DFT results

formula & case & theory & remark & result \\
\hline
Ga_Hf point defect close to the interface of amorphous HfO$_2$ on amorphous InGaZn$_4$O$_7$ & 3.8 Å from interface 1 in a-HfO$_2$, coordinated by 7 O & DFT-HSE06 & one site in one model; includes a wider rearrangement of the stack; not converged with the cell's size; its depth differs with its charge; this method missed its lab check & Hubbard U of the defect level, U_eff, with q = 0 as the middle charge state -0.85 eV \\
interstitial O in amorphous InGaZnO4 & at a site where it rests at charge 0 as a peroxide ion, with O bonded to Ga at 2.00 Å, Zn at 2.28 Å, and O bonded to Ga at 1.93 Å, Zn at 2.14 Å, In at 2.43 Å & DFT-r2SCAN & a learned potential made the glass; not checked against measurements, and a related check on crystals missed; a single hole may be bound too weakly; one site in one model; includes a lasting rearrangement of the glass; a lower form of another sort isn't counted & effective electron–electron correlation energy U -1.00 eV \\
N_O in amorphous In-Ga-Zn-O (In:Ga:Zn = 1:1:2) & at an O site with original bond lengths of 1.92 and 1.95 Å (Zn–O) and 2.11 Å (In–O) & HISS & a learned potential made the glass; not checked against measurements, and a related check on crystals missed; a single hole may be bound too weakly; one site in one model; includes a lasting rearrangement of the glass & effective electron–electron correlation energy U -0.28 eV \\
N on O's site in amorphous In-Ga-Zn oxide (In:Ga:Zn = 3:1:1) & at an O site originally bonded to In at 2.06 Å, In at 2.06 Å, In at 2.17 Å & HISS & a learned potential made the glass; not checked against measurements, and a related check on crystals missed; a single hole may be bound too weakly; one site in one model & effective electron–electron correlation energy U 0.42 eV \\
interstitial H near the interface of HfO2 on In-terminated InP(001) & 0.1 Å into the amorphous HfO2 from interface 2, the lower cation-terminated (001) face of InP against HfO2, bonded to 1 O at charge +1, bonded to 1 O at charge -1 & HISS & one site in one model; includes a wider rearrangement of the stack; the H stays a proton, with its electrons on the stack's own atoms; the same calculation in HSE06 missed its lab check & Hubbard U of the defect level, U_eff, with q = 0 as the middle charge state -0.89 eV \\
N_O in amorphous In-Ga-Zn-O (In:Ga:Zn = 5:1:3) & on O site, pre-defect bond distances to Zn/In/In = 1.99/2.05/2.09 Å & DFT-HSE06 & a learned potential made the glass; not checked against measurements, and a related check on crystals missed; a single hole may be bound too weakly; one site in one model & effective electron–electron correlation energy U 1.27 eV \\
V_O near the interfaces of a HfO$_2$/SiO$_2$ bilayer on Si(001) & interface 4 (bottom Si(001) face against a-SiO$_2$), d = 2.2 Å into the SiO$_2$, site bonded to 2 Si atoms & TASK & one site in one model; a nearby site is lower; a lower state of another sort isn't counted; the same calculation in HSE06 missed its lab check & Hubbard U of the defect level, U_eff, with q = +1 as the middle charge state 0.12 eV \\
a Si vacancy near the interface of HfO2/SiO2 on Si0.75Ge0.25(001) strained to Si & 1.7 Å into the Si0.75Ge0.25 from interface 1, the upper (001) face of Si0.75Ge0.25 against SiO2, at a site bonded to 1 Ge + 3 Si & DFT-HSE06 & one site in one model; a nearby site is lower; a lower state of another sort isn't counted; includes a wider rearrangement of the stack; not converged with the cell's size; this method missed its lab check & Hubbard U of the defect level, U_eff, with q = -1 as the middle charge state 0.49 eV \\
N on O's site in amorphous In-Ga-Zn oxide (In:Ga:Zn = 1:4:1) & at an O site originally bonded to Ga at 1.81 Å, Ga at 1.91 Å, In at 2.12 Å & HISS & a learned potential made the glass; not checked against measurements, and a related check on crystals missed; a single hole may be bound too weakly; one site in one model & effective electron–electron correlation energy U -0.13 eV \\
interstitial C near the interface of SiO$_2$ on the polar faces of 4H-SiC & 0.5 Å into the 4H-SiC from interface 1, the Si face, (0001), of 4H-SiC against SiO$_2$, bonded to 2 C + 1 Si at charge +2, bonded to 1 C + 3 Si at charge -2 & TASK & one site in one model; a lower state of another sort isn't counted; its depth differs with its charge; the same calculation in HSE06 missed its lab check & Hubbard U of the defect level, U_eff, with q = -1 as the middle charge state 0.96 eV \\
nitrogen incorporated in place of oxygen in an amorphous Ga-Zn-O network (Ga-to-Zn ratio of 2 to 1) & O site originally coordinated by three Ga atoms at 1.84, 1.86 and 1.87 Å & DD-PBE0 & a learned potential made the glass; not checked against measurements, and a related check on crystals missed; a single hole may be bound too weakly; one site in one model & effective electron–electron correlation energy U -0.08 eV \\
near-interface Si dangling bond with three O neighbours in SiO$_2$/Si(001) (model 2) & 2.6 Å deep in a-SiO$_2$, measured from interface 1 & HISS & one site in one model; its depth differs with its charge; the same calculation in HSE06 missed its lab check & Hubbard U of the defect level, U_eff, with q = 0 as the middle charge state 1.79 eV \\
interstitial H near the interface of amorphous HfO2 on amorphous SiO2 & 3.8 Å into the amorphous HfO2 from interface 1, bonded to 1 O at charge +1, bonded to 3 Hf at charge -1 & DFT-HSE06 & one site in one model; this method missed its lab check & Hubbard U of the defect level, U_eff, with q = 0 as the middle charge state -4.19 eV \\
H_i near the o-Hf$_{0.5}$Zr$_{0.5}$O$_2$(100)/a-SiO$_2$ interface & distance to interface 2 = 2.7 Å, in a-SiO$_2$, CN(O) = 1 at q = +1, CN(Si) = 1 and CN(Zr) = 1 at q = -1 & DFT-r2SCAN & one site in one model; its depth differs with its charge; the same calculation in HSE06 missed its lab check & Hubbard U of the defect level, U_eff, with q = 0 as the middle charge state -4.12 eV \\
amorphous In-Zn-O (In:Zn = 1:2) containing one interstitial O$_2$ molecule & in the configuration beside a void that for defect charge 0 is triplet-state O$_2$, one oxygen atom having a 2.62 Å bond to indium and the other no bond to a metal & HSE06 (relaxed in HSE06) & a learned potential made the glass; not checked against measurements, and a related check on crystals missed; one site in one model & effective electron–electron correlation energy U 0.30 eV \\
N_O in amorphous In-Ga-Zn-O (In:Ga:Zn = 2:1:2) & parent site O, CN = 4: Ga (1.82 Å), In (2.17, 2.27, 2.31 Å) & DD-PBE0 & a learned potential made the glass; not checked against measurements, and a related check on crystals missed; a single hole may be bound too weakly; one site in one model & effective electron–electron correlation energy U -0.38 eV \\
interstitial O in amorphous In-Ga oxide (In:Ga = 3:1) & at a site where it rests at charge 0 as a peroxide ion, with O bonded to Ga at 2.03 Å, Ga at 2.03 Å, In at 2.22 Å, and O bonded to In at 2.25 Å, In at 2.29 Å & HSE06 (relaxed in HSE06) & a learned potential made the glass; not checked against measurements, and a related check on crystals missed; one site in one model & effective electron–electron correlation energy U -1.15 eV \\
nitrogen incorporated in place of oxygen in an amorphous Ga-Zn-O network (Ga-to-Zn ratio of 1 to 5) & at an O site with original bond lengths of 1.80 and 1.82 Å (Ga–O) and 1.96 Å (Zn–O) & DFT-r2SCAN & a learned potential made the glass; not checked against measurements, and a related check on crystals missed; a single hole may be bound too weakly; one site in one model; includes a lasting rearrangement of the glass; the holes would rather be in the valence band & effective electron–electron correlation energy U 1.20 eV \\
interstitial H near a-SiO$_2$ on a-InGaZnO$_4$, model 2 & depth of 5.0 Å in amorphous SiO$_2$ from interface 2, 1 O neighbor(s) in charge state +1, 1 Si neighbor(s) in charge state -1 & DFT-r2SCAN & one site in one model; the same calculation in HSE06 missed its lab check & Hubbard U of the defect level, U_eff, with q = 0 as the middle charge state -3.17 eV \\
H at an interstitial site near the interface between (0001)-oriented 4H-SiC and its Al$_2$O$_3$ overlayer & 4.9 Å into the amorphous Al2O3 from interface 1, the Si face, (0001), of 4H-SiC against Al2O3, bonded to 1 O at charge +1, bonded to 2 Al at charge -1 & DFT-HSE06 & one site in one model; its depth differs with its charge; this method missed its lab check & Hubbard U of the defect level, U_eff, with q = 0 as the middle charge state -3.49 eV \\
interstitial O in amorphous In-Zn oxide (In:Zn = 1:1) & at a site where it rests at charge 0 as a peroxide ion, with O bonded to Zn at 1.96 Å, In at 2.13 Å, and O bonded to Zn at 1.92 Å, In at 2.35 Å & DFT-HSE06 & a learned potential made the glass; not checked against measurements, and a related check on crystals missed; a single hole may be bound too weakly; one site in one model; a lower form of another sort isn't counted & effective electron–electron correlation energy U -0.63 eV \\
O-vacancy defect near the interface of an amorphous Al$_2$O$_3$ film on amorphous SiO$_2$ & 1.2 Å from interface 1 in a-Al$_2$O$_3$, coordinated by 3 Al & HISS & one site in one model; a nearby site is lower; a lower state of another sort isn't counted; includes a wider rearrangement of the stack; a lower structure may be missing; the same calculation in HSE06 missed its lab check & Hubbard U of the defect level, U_eff, with q = +1 as the middle charge state -0.23 eV \\
N_O in amorphous In-Ga-Zn-O (In:Ga:Zn = 2:3:1) & at an O site with original bond lengths of 1.83 and 1.87 Å (Ga–O) and 2.16 Å (In–O) & DFT-r2SCAN & a learned potential made the glass; not checked against measurements, and a related check on crystals missed; a single hole may be bound too weakly; one site in one model & effective electron–electron correlation energy U 0.09 eV \\
nitrogen incorporated in place of oxygen in an amorphous In-Ga-O network (In-to-Ga ratio of 1 to 5) & O site originally coordinated by three Ga atoms at 1.85, 1.90 and 1.91 Å & HSE06 (relaxed in HSE06) & a learned potential made the glass; not checked against measurements, and a related check on crystals missed; one site in one model & effective electron–electron correlation energy U -0.54 eV \\